Simulation summary

* Hf2TiS5Se in Cm: r²SCAN+D3(BJ) volume 21.8 Å³ per atom
* Cs2NaInH6 in Fm-3m: DFT (PBEsol) volume 16.6 Å³ per atom